First-principles data

(H₃O)HPCl₃ (space group P1, No. 1)
functional: r²SCAN+D4
net magnetization: 0.00 μB/atom

ScB₂ (scandium diboride) (space group Fd3̄m, No. 227)
functional: r2SCAN
net magnetization: 0.00 μB/atom

VP₄ (vanadium tetraphosphide) (space group C2/c, No. 15)
functional: r2SCAN
net magnetization: 0.00 μB/atom

Li₂Fe₃RuO₈ (space group P4₃32, No. 212)
functional: r²SCAN+U
remark: the magnetic order is undecided
net magnetization: 0.86 μB/atom

CdNiTcO₄ (space group Imma, No. 74)
functional: r²SCAN+U
net magnetization: 0.14 μB/atom

LiZrGe (space group P4/nmm)
functional: r2SCAN
net magnetization: 0.00 μB/atom

Rb2SbCl6 (space group P4/mmm)
functional: PBE
net magnetization: 0.00 μB/atom

OsBi₄I₂ (space group I4/m, No. 87)
functional: r²SCAN+rVV10
net magnetization: 0.00 μB/atom

Li₅Co₂F₁₂ (space group P312, No. 149)
functional: r²SCAN+U
remark: the magnetic order is undecided
net magnetization: 0.00 μB/atom

Rb₃Cu₈Se₆ (space group C2/m, No. 12)
functional: PBE
net magnetization: 0.00 μB/atom

RuCl2F2 (space group P21/c)
functional: r²SCAN+rVV10
remark: the magnetic order is undecided
net magnetization: 0.00 μB/atom

ScTi₂B₂N₂ (space group R3̄m, No. 166)
functional: PBE
net magnetization: 0.00 μB/atom

NaMn₂F₆ (space group P1, No. 1)
functional: r²SCAN+U
remark: the magnetic order is undecided
net magnetization: 1.00 μB/atom

Rb₂KInF₆ (space group C2/c, No. 15)
functional: r2SCAN
net magnetization: 0.00 μB/atom

Sr₂SnS₄ (space group Ama2, No. 40)
functional: r²SCAN+rVV10
net magnetization: 0.00 μB/atom

Li₂MoO₄ (lithium orthomolybdate) (space group I4̄2m, No. 121)
functional: PBE
net magnetization: 0.00 μB/atom